Pd₆BC (P312, #149)
functional: PET-OMAD-S (machine-learned potential)
polycrystalline shear modulus in the Voigt-Reuss-Hill approximation: 59.00 GPa
isotropic Young's modulus in the Voigt–Reuss–Hill (VRH) scheme: 161.2 GPa
maximum zone-centre phonon frequency ω_max of the modelled cell: 564.6 cm⁻¹
energy relative to the composition-weighted average of Pd₃B and Pd₃C in their P6322 forms: 0.026 meV per atom
polycrystalline Poisson's ratio ν (Hill average): 0.366
longitudinal sound velocity v_l (polycrystalline): 5.111 km/s

Na3PoF (Pm-3m), neutral Na vacancy, 40-atom cell
functional: optB86b-vdW
calculated largest spacing between adjacent energy levels near the Fermi level: 1.514 eV
calculated energy of the lowest unoccupied state relative to the highest occupied state: 0.000 eV

MnBiS₂Cl (Pnma, #62), neutral S on the Bi site (S(Bi)), 40-atom simulation cell, with respect to the elemental phases
functional: r2SCAN
remark: not the ground state
formation enthalpy: 3.18 eV

V₁₀Mn(001) surface (C2/m, #12), t_film = 4.9 Å
functional: r2SCAN
remark: doubtful
WF: 3.84 eV

RhNi₃(100) surface (Pmmn, #59), t_film = 8.2 Å
functional: GAM
magnetization M: 0.86 μB/atom

PdAuSn(110) surface (I4mm, #107), t_film = 10.0 Å
functional: LDA
WF: 4.93 eV

Hf₂PbC (P6₃/mmc, #194)
functional: EV93
density of states within about 0.2 eV of the Fermi energy: 0.372 states/eV per atom

PtPdSn4 (P4/mmm), Ag substituting for Pt, 1 in 4
functional: PET-OMat-S (machine-learned potential)
substitutional energy: 1.60 eV

MgCd₂O₃(100) surface (Cmc2₁, #36), t_film = 5.3 Å
functional: r2SCAN
specific surface energy: 1.05 J m-2

Co₂Pt₂Ni₅(100) surface (C2/m, #12), t_film = 10.2 Å
functional: PBEsol
WF: 4.64 eV

Ni₂GaP(010) surface (P2₁/c, #14), t_film = 8.4 Å
functional: PBEsol
specific surface energy: 1.53 J m-2

RuGa₂(001) surface (Fddd, #70), t_film = 10.8 Å
functional: HSE06
WF: 4.26 eV

KTl2AgH4 (Imm2)
functional: PBEsol
E_onset (α = 10 μm⁻¹): 1.834 eV
R at 589 nm: 36.90 %
imaginary refractive index (589 nm): 0.729
index of refraction at 193 nm: 1.116
imaginary refractive index (193 nm): 1.258

Ba₂Zn₃In₄Ga (C222, #21), substitutional Sn impurity at the In site (Sn(In)) (site 2 of 3), on 1 of 12 sublattice sites
functional: OFR2
density of states within about 0.4 eV of the Fermi energy: 0.375 states/eV per atom

Co2ZnGe (P4/mmm), (110) surface, 10.0 Å film
functional: r2SCAN+rVV10
WF: 4.94 eV

Pd₃Ag₂S(001) surface (P4₁32, #213), t_film = 7.2 Å
functional: r2SCAN
specific surface energy: 1.03 J m-2

Mg₃Se₂Te (Cc, #9)
functional: HSE06
ΔE_f: -1.28 eV atom⁻¹

SrPbCuO₃ (C2/c, #15)
functional: PBEsol
remark: doubtful: the cell and its end members may not have kept one structure
energy relative to the composition-weighted average of Sr₂CuO₃ and Pb₂CuO₃ in their Immm forms: -17.18 meV per atom

MgScZn₃(001) surface (Cmcm, #63), t_film = 6.5 Å
functional: r2SCAN+rVV10
remark: doubtful
density of states within about 0.2 eV of the Fermi energy: 0.672 states/eV per atom

Ca₂TiO₄ (Fddd, #70), neutral Ti on the Ca site (Ti(Ca)), 28-atom host supercell
functional: SCAN+rVV10
net spin magnetization integrated over the cell: 2 μ_B
maximum local spin moment: 1.507 μ_B

FrAsSe₃ (P2₁, #4), neutral Se on the As site (Se(As)), 30-atom host supercell
functional: DD-RSH-CAM
calculated energy of the lowest unoccupied state relative to the highest occupied state: 1.457 eV
net spin magnetization integrated over the cell: 1 μ_B
maximum local spin moment: 0.245 μ_B

Ge₁₅Si (Fmm2, #42), substitutional Ga impurity at the Ge site (Ga(Ge)) (site 4 of 5), on 1 of 30 sublattice sites
functional: r2SCAN
substitutional energy: 0.12 eV

RbLi₂BiCl₆ (R-3, #148)
functional: MACE-MPA-0 (machine-learned potential)
remark: without LO-TO splitting
highest Γ-point phonon frequency: 317 cm⁻¹

HfZrIr4Zn2 (P4/mmm), neutral Ir vacancy, 32-atom cell, from the pure elements
functional: HSE06
remark: doubtful: it includes the strain energy of another functional's geometry
formation enthalpy: 2.08 eV